Computed values

| crystal | symmetry | system | functional | remark | result |
|---|---|---|---|---|---|
| amorphous InGaZnO_x (In/Ga/Zn molar ratio 2/1/1) | - | In atom (neighbours O at 2.13, 2.16, 2.17 and 2.28 Å; H at 1.75 Å; nearest metal Ga at 3.16 Å; 1.75 Å from the defect) at two interstitial H from a split H2 (charge 0; as one H on metal and a hydroxyl; the metals nearest to either H are In at 1.7 Å, Zn at 2.5 Å, Ga at 2.6 Å, In at 2.6 Å and Ga at 3.0 Å) | LAK on r²SCAN geometries | such values missed their lab check, which had only other elements; a learned potential made the glass; the structure isn't a minimum in HSE06 | quadrupole coupling C_Q of ¹¹⁵In -317 MHz; field-gradient asymmetry η 0.69 |
| La1 Si2 | I41/amd | O–vacancy defect pair (O_i–V_La) | RPBE | not checked against measurements; probably only metastable against splitting into two defects | formation energy relative to that of O's most stable site (extreme La-rich limit, where a native defect costs no energy) 2.54 eV; formation energy relative to that of O's most stable site (extreme Si-rich limit, where a native defect costs no energy) 0.17 eV; formation energy relative to that of O's most stable site (chemical potentials midway between their two extremes) 1.29 eV |
| amorphous In-Ga-Zn oxide (In:Ga:Zn = 2:3:1) | - | O atom (neighbours Ga at 1.82 Å (which has 4 O), Ga at 1.88 Å (3 O), Ga at 1.90 Å (5 O); 2.89 Å from the defect) at an O vacancy with one H 2.3 Å away (charge 0; as H on metal; the missing O was bonded to 2 Ga and 1 Zn; the metals nearest to the vacant site are Ga at 1.6 Å, Zn at 2.6 Å, Ga at 2.9 Å, Zn at 3.4 Å and Ga at 3.4 Å) | HSE06 on r²SCAN geometries | not checked against measurements; a learned potential made the glass; this form is never the stable one in HSE06 | isotropic ¹⁷O hyperfine coupling -67.0 MHz; principal ¹⁷O hyperfine value (smallest in size) -56.0 MHz; principal ¹⁷O hyperfine value (middle in size) -56.6 MHz; principal ¹⁷O hyperfine value (largest in size) -88.3 MHz |
| N2 O1 Si2 | - | recoiling O atom, sinoite structure, axes c < b < a, PKA bonded to 2 Si, 200-atom supercell, 0 K, recoil about 3° off [010] and 74° from the nearest bond direction, impact parameter 1.6 Å to the Si atom 0.4 Å ahead, single trajectory at 18.8 eV PKA energy | r²SCAN molecular dynamics | - | number of vacant N sites left 0.00; number of vacant O sites left 1; number of vacant Si sites left 0.00; number of atoms left out of place (interstitial, shifted or on another element's site) 2; number of atoms that took a like atom's site 0.00; final distance of the struck atom from its site 5.3 Å |